DFT results

Compound; Space group; System; Theory; Result
GaIn4As2Sb3; Cm, No. 8; -; DFT (r2SCAN); theoretical E_gap (HOMO-LUMO) 0.000 eV
CdGePAs; R3m; S substituting for As, 1 in 7; DFT-PBEsol; "lattice constant a 4.079 Å; unit cell dimension c 20.07 Å; ⟨d⟩ from the doped site to its 4 NNs 2.475 Å; relative variation of the volume per atom -0.486 %"
Ga4Mn; R-3m, No. 166; zinc substituting for gallium, substituted fraction x = 1/24; DFT-PBEsol; "lattice constant a 7.810 Å; unit cell dimension c 4.805 Å; ⟨d⟩ from the doped site to its 2 NNs 2.443 Å; relative variation of the volume per atom -0.257 %"
Hg2Y2Cs2Se5S; Amm2, No. 38; -; DFT (r2SCAN); electron band mass 0.29 m₀
Ta3Nb3CN5; P4mm; Se substituting for N (site 4 of 5), 10% Se; DFT-PBEsol; "⟨d⟩ from the doped site to its 6 NNs 2.837 Å; relative variation of the volume per atom 13.58 %"
Sb2SeTe2; -; sheet; DFT-PBEsol; "lattice constant a 4.155 Å; height difference Δz between the highest and lowest atoms 7.232 Å"
Al6NiPt3; P3m1, No. 156; -; DFT (r2SCAN); N(E) within ~0.4 eV of EF 0.189 states/eV per atom
Sn2Pt3PdTi4Si2; Cmm2, No. 35; -; PET-OMAD-S (machine-learned potential); cell volume per atom 18 A^3/atom